Simulation summary

compound, space group, case, method, remark, result
Pt₂Al₃, P-3m1, -, GGA-PBEsol, not checked against measurements, Fermi surface area (both spin channels included) 17.9 Å⁻²; average Fermi velocity 10.3 ×10⁵ m/s; DOS at EF 0.175 states/(eV atom)
Rh, Fm-3m, substitutional Zn atom (ZnRh), r²SCAN + defect scattering theory, -, residual resistivity per atomic percent in the dilute limit 3.05 μΩ cm per at.%
*CHNH → *HCN + *H on CoSi₂(111) (Si-terminated), -, -, harmonic transition-state theory on r²SCAN+rVV10//rev-vdW-DF2, the same calculation in rev-vdW-DF2 missed its lab check on barriers, "log₁₀ of the forward rate constant kf (s⁻¹) at 200 °C -1.1; log₁₀ of the forward rate constant kf (s⁻¹) at 300 °C 1.4; log₁₀ of the forward rate constant kf (s⁻¹) at 400 °C 3.2; log10 of the reverse rate constant in s⁻¹ at 300 °C, per site at unit coverages 1.7"
clean Mo(110) vs. amorphous SiO₂ with 4.1 OH/nm², -, "initial uptake of HfCl4 after the inhibitor pyridine (100 Pa; a layer with a one-molecule gap in each cell wherever it stays), 10 Pa precursor partial pressure", transition-state theory on optB88-vdW//r²SCAN+rVV10 (no better than guessing on published processes), "r2SCAN+rVV10 missed its lab check on sticking probabilities; first steps on ideal surfaces, not a film's selectivity; one patch of a glass that a learned potential made; the limits are for a further step that takes 1 s or no time; the slab has a lower form; this approach missed its lab check on selectivity; uptake on Mo(110) is rough", "lower bound on the uptake rate on Mo(110) relative to that on SiO₂ at 150 °C, as log10 -7.0; lower bound on the uptake rate on Mo(110) relative to that on SiO₂ at 250 °C, as log10 -8.9; lower bound on the uptake rate on Mo(110) relative to that on SiO₂ at 350 °C, as log10 -10.2; upper limit of log10 of the uptake rate on Mo(110) over that on SiO₂ at 150 °C 0.0; upper limit of log10 of the uptake rate on Mo(110) over that on SiO₂ at 250 °C 0.0; upper limit of log10 of the uptake rate on Mo(110) over that on SiO₂ at 350 °C 0.0"
cyclo-[CCHCHCHCHCH] on Al-terminated RuAl(100), -, -, rev-vdW-DF2, this method missed its lab check, reaction energy of formation from gaseous CH₄ and gaseous H₂ 6.11 eV
substitutional Ge at the Mo site 2.4 Å below the Si-terminated (10-11) surface of hexagonal MoSi₂, -, -, r²SCAN+rVV10 on rescaled rev-vdW-DF2 geometries, "the same calculation in rev-vdW-DF2 missed its lab check on pure metals; metastable, as a structure with a displaced host atom lies over 1 eV lower", "energy to replace one molybdenum atom with germanium using the elemental solids as reservoirs 4.06 eV; solute segregation energy (zero at the corresponding site 4.6 Å deep, negative where this site is more stable) -1.00 eV"
third transition state in the aqueous cleavage of the Si-Ge bond of SiH2F-GeH3 (a cluster model of SiGe) by F⁻, -, "3 further explicit waters, etchant at 1 mol/L, associative path; at this point: Si-Ge breaks", B3LYP-D4/C-PCM, -, r(Si–Ge_leaving) 3.015 angstrom; imaginary frequency (absolute value) 77 cm-1
gaseous WCl4(NH2), -, name: amidotetrachlorotungsten, r²SCAN-D4//ωB97X-D3(BJ), not checked against measurements, vertical ionization potential 8.22 eV; adiabatic ionization potential 8.08 eV; EA_v 2.45 eV; AEA 2.69 eV; anion vertical detachment energy 2.90 eV
F dopant at the O site of amorphous In-Zn-O with cation ratio In:Zn = 1:1, -, "O position, pre-defect bond distances (Å): 1.95 (Zn), 2.07 (In), 2.08 (Zn), 2.14 (In), EC − EF = 0, ref. ½F₂ and ½O₂", DD-PBE0, "a learned potential made the glass; not checked against measurements; one site in one model; the ion has left its site, so it's more like an interstitial near a neutral vacancy", defect formation energy E^f[X^q] for q = -1 1.33 eV
SiH3(NEt2) adsorbed on α-cristobalite SiO2(101) with 4.9 single silanols per nm², -, "coverage 0.61 per nm², intact", rev-vdW-DF2//r²SCAN+rVV10, the same calculation in r2SCAN+rVV10 missed its lab check, E_ads (negative for stable adsorption) -0.80 eV
diamond-cubic Ge, Fd-3m, "B on Ge's site next to Si on Ge's site, at the measured lattice, charge -1, atom: B with 1 Si at 2.08 Å and 3 Ge at 2.15 to 2.16 Å, part of the defect", PBEsol ΔSCF on r²SCAN geometries, "such values missed their lab check, which had only other elements; one k-point can split like atoms by about 0.3 eV", B 1s binding energy minus that of boron substituting for germanium in charge state -1 -0.09 eV
"SiHCl₃ adsorption complex on OH-covered amorphous InGaZnO₄, with 6.9 OH groups/nm²", -, "molecular adsorption, coverage 0.86 nm⁻²", RPBE-D3//r²SCAN+rVV10, "not checked against measurements; one small patch, and a learned potential made the glass; the surface is metastable, as it has a lower form; at best metastable, as a reacted form is lower in r2SCAN+rVV10; a bond of the surface opens", E_ads (negative for stable adsorption) -0.88 eV